Simulation summary

[B3LYP-D4/C-PCM with 12 explicit outer waters] aqueous [Pt(C2H3O2)(OH)3(H2O)2], octahedral, singlet, ligand bound by 1 carboxyl O; ligand, in any protonation state: acetate: mean bond length from Pt to the ligand's carboxyl O = 2.041 Å, mean bond length from Pt to hydroxide = 1.995 Å, mean bond length from Pt to water = 2.061 Å, number of hydrogen bonds donated to the outer waters = 6, number of hydrogen bonds accepted from the outer waters = 5
[r2SCAN+rVV10] glassy Hf2Si2O5N2, reaction Hf-O + NH3 → Hf-NH2 + H-O of one molecule with one Hf-O bond, at one 1.89 Å bond picked as typical, with the attacked Hf bonded to 3 O and 2 N, and the leaving O to 1 Si and 1 Hf at an angle of 157° to the bond (remark: barely checked against measurements; a learned potential made the glass; probably about 0.2 eV too low, to judge by coupled cluster on molecules; the search is unsure in glasses with a metal; the attacked bond doesn't fully break): transition-state energy (relative to the free gas and the empty glass) = 1.81 eV, activation barrier (from the molecule's lowest state beside the bond) = 2.47 eV
[DFT-r2SCAN] alpha-Al2O3 [No. 167], point defect Ta_Al, net spin 2 μB at charge 0 and 3 μB at charge -1 (remark: such values missed their lab check): relaxation energy (charge 0, from the geometry of charge -1) = 1.09 eV, Huang Rhys factor (charge 0, from the geometry of charge -1) = 13, effective phonon energy (charge 0, along the 0/-1 configuration coordinate) = 75 meV, relaxation energy (charge -1, from the geometry of charge 0) = 1.05 eV, Huang Rhys factor (charge -1, from the geometry of charge 0) = 13, effective phonon energy (charge -1, along the 0/-1 configuration coordinate) = 73 meV
[rev-vdW-DF2] (0001) face of beta-Si3N4 carrying 6.0 NH2 sites and 6.0 NH sites per nm², band of the Si-N stretch of NH2 bonded to Si (mixed with the motion of the slab's own bonds; one mode per cell) at the reacting site before the step N-H* + B2H6 → N-B2H5* + H2, 1.5 nm² cell (remark: such values missed their lab check in r2SCAN+rVV10): harmonic wavenumber = 815 cm-1
[LAK on r2SCAN geometries] In-Zn-O in the amorphous phase (In:Zn at. ratio 1:5), Zn atom (bonded to 4 O at 1.88 to 2.08 Å), defect-free, quenched sample 3 (remark: such values missed their lab check; a learned potential made the glass): quadrupole coupling C_Q of ⁶⁷Zn = 49.7 MHz
[DFT-HSE06] 4H-SiC, (P_C + N_C) complex, in its lowest form at each charge (remark: not checked against measurements): lowest principal value of the elastic dipole (positive if it expands the crystal) (charge +1, Fermi level at the valence band top) = 11.2 eV, middle principal value of the elastic dipole (positive if it expands the crystal) (charge +1, Fermi level at the valence band top) = 13.4 eV, highest principal value of the elastic dipole (positive if it expands the crystal) (charge +1, Fermi level at the valence band top) = 16.7 eV
[r2SCAN ΔSCF on r2SCAN+rVV10 geometries] bare Co(0001) slab, surface Co atom (bonded to 9 Co, and to C and Al of the adsorbate; 0.1 Å above the adsorbate-free surface's top heavy atom) beside intact adsorbed AlMe2Cl, coverage 1.19 per nm² (remark: its lab check passed, but had no case like this; partly dissociated, with a bond stretched by over 18%; at best metastable, as a reacted form is lower; about the mean of a spin-split line): core-level Co 2p3/2 binding-energy shift (relative to the substrate's own line) = -0.02 eV, initial-state part of the Co 2p3/2 shift (relative to the substrate's own line) = -0.16 eV, final-state (screening) part of the Co 2p3/2 shift (relative to the substrate's own line) = 0.14 eV
[r2SCAN ΔSCF on r2SCAN+rVV10 geometries] a-InGaZnO4 (6.9 OH/nm²), C atom (in C4H13HfN2O; bonded to 3 H and N; one of 4 alike) of the adsorbed product of the step O-Hf(NMe2)3* + H2O → O-Hf(NMe2)2(OH)* + HNMe2 (earlier: Hf(NMe2)4 binds at O-H and loses NMe2 as HNMe2), coverage 0.86 per nm² (remark: its lab check passed, but had no case like this; one small patch, and a learned potential made the glass; the surface is metastable, as it has a lower form; the product may have lower forms): core-level C 1s binding energy (from the vacuum level of the adsorbate-free surface, calibrated to one measured line) = 290.57 eV